With GFN1-xTB (tight binding), we obtain for Mo3S8V [Pmm2] (remark: doubtful: it relaxed to a cell whose proportions differ from the given one's by over 8%) a cell volume per atom of 17.2 A^3/atom.

With SOGGA, we obtain for Ag3Nb [Fm-3m] a ΔH_f of 0.32 eV/atom.

With GGA-PBEsol, we obtain for Ge2Pb3RuY3 [P-62m] (constrained to the Y3RuGa3Ge2 lattice) (remark: doubtful) a density of states within about 0.2 eV of the Fermi energy of 0.425 states/eV per atom.

With r²SCAN+D3(BJ), we obtain for C6F6 [P21/c] a reciprocal of the direction-averaged inverse hole effective mass of 3.922 m_0.

With HSE, we obtain for AlF6Tl [R-3] a wavenumber of the lowest-lying optical phonon at the Brillouin zone centre (negative if imaginary) of 111.3 cm^-1.

Calculations on Au3Bi [Pmmn] with r²SCAN+SOC yield a calculated VBM–CBM gap of 0.00 eV.

With optB86b-vdW, we obtain for a two-dimensional crystal of PtSe2Te2V (constrained to the TaPtSe2Te2 lattice) a magnetic moment per atom of 0.15 μB/atom.

Calculations on lonsdaleite Ge (strained +3% in shear between [0001] and [1-100]) with HSE yield a calculated VBM–CBM gap of 0.29 eV.

Calculations on C5MoSi2Ta2 [P3m1] (P3m1 atomic arrangement with 36% mixed pairs) with PET-OMAD-S (machine-learned potential) yield an elastic constant C44 of 44.14 GPa, a Γ-point frequency of the computational cell's topmost phonon branch of 799.5 cm^-1, a relative energy vs. the P3m1 ordering with 43% heteroatomic pairs of -27.62 meV/atom, a ν_H of 0.345, a polycrystalline longitudinal sound velocity of 6.300 km/s and a transverse elastic wave velocity in the polycrystal of 3.067 km/s.

Calculations on InGeBi [Cm] (on the lattice of InGeSb) with GGA-PBEsol yield a Debye temperature from elastic wave velocities of 179.6 K.

With r²SCAN, we obtain for CoPd5 [Cmmm] a magnetic moment per atom of 0.65 μB/atom.

With OFR2, we obtain for AuFeMnPd [I-4m2] a density of states within about 0.2 eV of the Fermi energy of 0.597 states/eV per atom, a ⟨v_F⟩ of 3.445 10⁵ m/s, a DOS spin polarization near E_F of 35.41 % and a highest spin moment of any atom of 3.743 μ_B.